triclinic niobium sulfide (Nb<sub>3</sub>S<sub>5</sub>) (No. 1) by r2SCAN -> elastic stiffness constant C<sub>24</sub> 13.5 GPa, elastic stiffness constant C<sub>25</sub> 8.1 GPa, elastic stiffness constant C<sub>26</sub> -12.9 GPa, elastic stiffness constant C<sub>34</sub> 7.0 GPa, elastic stiffness constant C<sub>35</sub> 22.9 GPa, elastic stiffness constant C<sub>36</sub> -2.2 GPa
cubic strontium nickelate (SrNiO<sub>3</sub>) (No. 221) by HSE06 -> max. abs. magnetic moment per Ni atom (within atomic spheres) 1.04 μB, max. abs. magnetic moment per O atom (within atomic spheres) 0.35 μB
tetragonal Ti-Pd-Zn compound TiPd<sub>2</sub>Zn<sub>3</sub> (No. 99) by r2SCAN -> average volume per atom 14.5 Å3/atom
orthorhombic calcium yttrium nickel germanide (CaYNi<sub>2</sub>Ge<sub>4</sub>) (No. 38) by r2SCAN -> shear modulus 47.6 GPa, elastic modulus 123 GPa, Poisson ratio (ν) 0.29, theoretical density 6.23 g/cm³, bulk modulus 95.0 GPa, universal anisotropy index A^U 0.27
hexagonal Mn<sub>3</sub>Ge (No. 194) by r2SCAN -> mean net atomic charge of Mn from Bader analysis 0.28 e, mean net atomic charge of Ge from Bader analysis -0.84 e
orthorhombic Ba-Pt-Ga compound BaPt<sub>5</sub>Ga<sub>2</sub> (No. 71) by r2SCAN -> elastic stiffness constant C<sub>11</sub> 183 GPa, elastic stiffness constant C<sub>12</sub> 110 GPa, elastic stiffness constant C<sub>13</sub> 96.7 GPa, elastic stiffness constant C<sub>22</sub> 273 GPa, elastic stiffness constant C<sub>23</sub> 103 GPa, elastic stiffness constant C<sub>33</sub> 194 GPa
Sr2CeIrO6 (P21/c) by r2SCAN -> average spin moment m<sub>s</sub> per Ir site including the moments it induces 0.99 μB
EuMgSi2O6 (C2/c) by HSE06 -> theoretical E<sub>g</sub>^dir 2.90 eV
trigonal rubidium palladium chromium oxide (RbPdCr<sub>2</sub>O<sub>8</sub>) (No. 147) by r2SCAN -> net magnetic moment μ 0.00 μB per atom
CaSbTe2F (P4/nmm) by r²SCAN+rVV10 -> ⟨V<sub>Bader</sub>⟩(Ca) 13.4 Å3, ⟨V<sub>Bader</sub>⟩(Sb) 25.7 Å3, ⟨V<sub>Bader</sub>⟩(Te) 40.1 Å3, ⟨V<sub>Bader</sub>⟩(F) 13.9 Å3
triclinic C<sub>9</sub>H<sub>14</sub>Br<sub>2</sub>O<sub>2</sub> (No. 2) by r²SCAN+rVV10 -> elastic stiffness constant C<sub>45</sub> 0.1 GPa, elastic stiffness constant C<sub>46</sub> 0.3 GPa, elastic stiffness constant C<sub>56</sub> -1.3 GPa
tetragonal Sr-Au-In-Ga compound Sr<sub>2</sub>Au<sub>3</sub>InGa<sub>4</sub> (No. 115) by r2SCAN -> L* (CIELAB colour) 84, CIE 1976 a* coordinate -6, b* coordinate in CIELAB colour space 8, chroma in the CIE L*a*b* colour space 11
RhPd5Sn2 (Pbam) by r2SCAN -> formation energy -0.42 eV/atom
monoclinic titanium carbide (Ti<sub>6</sub>C<sub>5</sub>) (No. 12) by r2SCAN (remark: metallic, and in good metals electrons carry most of the heat) -> electronic part of the thermal conductivity at 300 K derived from the electrical resistivity via the W–F law 45 W m⁻¹ K⁻¹, B/G 1.25, longitudinal speed of sound 9.71 km/s, transverse elastic wave velocity v<sub>t</sub> 6.05 km/s, Debye-averaged speed of sound 6.66 km/s, Debye characteristic temperature 889 K, minimal lattice thermal conductivity (k<sub>min</sub>) 2.4 W m⁻¹ K⁻¹
tetragonal strontium palladium copper arsenide (Sr<sub>2</sub>Pd<sub>3</sub>CuAs<sub>4</sub>) (No. 115) by r2SCAN -> product of resistivity and electron mean free path along the least favourable axis 30.0 ×10⁻¹⁶ Ω m²
tetragonal Rh-Pd-Ag compound RhPd<sub>12</sub>Ag<sub>3</sub> (No. 123) by r2SCAN -> mean net atomic charge of Rh from Bader analysis 0.16 e, mean net atomic charge of Pd from Bader analysis -0.05 e, mean net atomic charge of Ag from Bader analysis 0.15 e
triclinic zirconium platinum oxide (Zr<sub>6</sub>PtO) (No. 2) by r2SCAN -> elastic stiffness constant C<sub>45</sub> 1.0 GPa, elastic stiffness constant C<sub>46</sub> -2.6 GPa, elastic stiffness constant C<sub>56</sub> 12.2 GPa
cubic yttrium manganese carbide (Y<sub>11</sub>Mn<sub>12</sub>C<sub>18</sub>) (No. 217) by r2SCAN -> Y 4d partial density of states at the Fermi level per eV per Y atom 0.17, Mn 3d partial density of states at the Fermi level per eV per Mn atom 0.43, C 2p partial density of states at the Fermi level per eV per C atom 0.077
monoclinic C<sub>8</sub>H<sub>12</sub>N<sub>6</sub>O<sub>6</sub> (No. 14) by r²SCAN+rVV10 -> m<sub>e</sub>*[100] 1.8 m_e, electron effective mass perpendicular to the ab plane 27 m_e
trigonal C1 N1 Ti6 (No. 163) by r2SCAN (remark: metallic, and in good metals electrons carry most of the heat) -> electronic part of the thermal conductivity at 300 K derived from the electrical resistivity via the W–F law 3.0 W m⁻¹ K⁻¹, B/G 3.16, longitudinal speed of sound 6.99 km/s, transverse elastic wave velocity v<sub>t</sub> 3.30 km/s, Debye-averaged speed of sound 3.71 km/s, Debye characteristic temperature 457 K, minimal lattice thermal conductivity (k<sub>min</sub>) 1.3 W m⁻¹ K⁻¹
hexagonal Y-Ir-Au-In compound Y<sub>3</sub>Ir<sub>2</sub>AuIn<sub>3</sub> (No. 189), Mössbauer hyperfine parameters of 193Ir by r2SCAN -> Ir Mössbauer shift δ (w.r.t. Ir metal) 1.00 mm/s
tetragonal calcium ruthenium boride (CaRu<sub>2</sub>B<sub>2</sub>) (No. 139) by r2SCAN -> real part of the dielectric function at 633 nm 6.5, imaginary permittivity ε″ at 633 nm 10
tetragonal As2 Ca2 Sb1 (No. 127) by r²SCAN+rVV10 -> Ca 3d partial density of states at the Fermi level per eV per Ca atom 0.12, Sb 5s partial density of states at the Fermi level per eV per Sb atom 0.10, Sb 5p partial density of states at the Fermi level per eV per Sb atom 0.23, As 4s partial density of states at the Fermi level per eV per As atom 0.005, As 4p partial density of states at the Fermi level per eV per As atom 0.37
Li₂PuN₂ (No. 164) by HSE06 -> theoretical E<sub>g</sub>^dir 0.83 eV
Na2Mn(SO4)2 (C2/c) by r²SCAN+U -> Na-site V<sub>zz</sub> 0.96 ×10²¹ V/m², Na quadrupolar asymmetry parameter η<sub>Q</sub> 0.90, size of the Na NMR quadrupolar coupling C<sub>Q</sub> 2.41 MHz, maximum sodium nuclear quadrupole resonance (NQR) frequency 1.36 MHz, Mn-site V<sub>zz</sub> 3.95 ×10²¹ V/m², Mn quadrupolar asymmetry parameter η<sub>Q</sub> 0.01
orthorhombic La-Mg-Ir compound LaMgIr (No. 62) by r2SCAN -> density of states at the Fermi level with spin-orbit coupling 0.48 per eV per atom, atomization energy per atom with SOC 4.62 eV/atom
orthorhombic Ge4 Se9 (No. 29) by r²SCAN+rVV10 -> B/G 1.44, longitudinal speed of sound 2.52 km/s, transverse elastic wave velocity v<sub>t</sub> 1.51 km/s, Debye-averaged speed of sound 1.67 km/s, Debye characteristic temperature 162 K, minimal lattice thermal conductivity (k<sub>min</sub>) 0.33 W m⁻¹ K⁻¹
monoclinic Cl4 Cs2 F2 Rh1 (No. 12) by r²SCAN+rVV10 -> 300 K effective density of valence-band states N<sub>V</sub> 5.7e+20 cm^-3, E(VB) − E(VB−1) in the spin channel of the valence-band maximum 0.00 eV, energy spacing ΔE between the α- and β-spin valence-band tops 0.22 eV
monoclinic In1 Sb1 Se1 (No. 6) by r²SCAN+rVV10 -> VBM-referenced center of mass of the occupied Sb 5p partial DOS -2.13 eV, number of 4p electrons per selenium atom in filled states 4.5, VBM-referenced center of mass of the occupied Se 4p partial DOS -2.86 eV
orthorhombic Cu-Au-Al compound CuAuAl (No. 40) by r2SCAN -> density of states at the Fermi level with spin-orbit coupling 0.26 per eV per atom
triclinic strontium tungsten nitride (Sr<sub>2</sub>WN<sub>3</sub>) (No. 2) by r²SCAN+SOC -> r²SCAN energy gap with spin-orbit interaction 1.16 eV
hexagonal Ca-Au-Zn compound CaAu<sub>2</sub>Zn<sub>3</sub> (No. 191) by r2SCAN -> real part of the dielectric function at 633 nm -19, imaginary permittivity ε″ at 633 nm 9.5